Compound & System & Method & Remark & Mean energy of the lowest Ti d resonance in the minority spin channel of the conduction band relative to the VBM [eV] & Onset of the lowest minority-spin Ti d-derived states in the conduction band above the VBM [eV] & top of the lowest spin-minority Ti d-derived band in the CB, measured from the VBM [eV] & Occupancy of the lowest Ti d level in the conduction band, minority spin [%] & Ti contribution to the lowest Ti d level in the conduction band, minority-spin channel [%] \\
\hline
InAs (F-43m) with Ti on 3.12% of the In sites (5.6×10²⁰ cm⁻³) & periodic array of neutral dopants, at the undoped r2SCAN+rVV10 lattice, site symmetry -42m, no spin-orbit coupling & TASK on r²SCAN geometries & not checked against measurements; another form is close in energy, and other methods may prefer it & 2.09 & 2.00 & 2.13 & 0.0 & 60 \\